DFT results

Calculations on Al1 Ru2 Ta1 [P4/mmm] with SevenNet-0 (machine-learned potential) yield a bulk modulus of 250 GPa.
With DFT-PBEsol, we obtain for Cu2 Pt1 Rh1 [I-4m2] a bulk modulus of 224 GPa.
Calculations on C2 Si1 Ti1 [P-4m2] with DFT-PBEsol yield a bulk modulus of 193 GPa.
With DFT-PBE, we obtain for Nb (at 6 GPa) a bulk modulus of 190 GPa. Measurements on Nb (Im-3m) at ambient pressure find a bulk modulus of 163.78 GPa (298 K).
Calculations on Na5 Rb1 [P-3m1] with DFT-PBEsol yield a bulk modulus of 5 GPa.
Calculations on B2 MgAg (at 5 GPa) with DFT-PBEsol yield a bulk modulus of 95 GPa. In experiments on MgAg (beta', Pm-3m) at ambient pressure, the bulk modulus is 66.2 GPa (single crystal, 250 K, from single-crystal elastic constants).
Calculations on H3 I1 Li4 [Pm-3m] with DFT (LDA) yield a bulk modulus of 28 GPa.
Calculations on rock-salt TiC [Fm-3m] with DFT-PBEsol yield a bulk modulus of 269 GPa. When it is measured, the bulk modulus is 242 GPa (cubic, polycrystal, 293 K).
Calculations on Ag1 Al3 [I4/mmm] with PET-OMAD-S (machine-learned potential) yield a bulk modulus of 84 GPa.
With DFT-PBEsol, we obtain for NbRh3 [Pm-3m] a bulk modulus of 284 GPa.
With DFT-PBE, we obtain for Si (at 4 GPa) a bulk modulus of 106 GPa. As measured, Si (Fd-3m) at ambient pressure has a bulk modulus of 98 GPa (isothermal).
With PET-MAD-S 1.6 (machine-learned potential), we obtain for Al1 As2 In2 Sb1 [I-4m2] a bulk modulus of 56 GPa.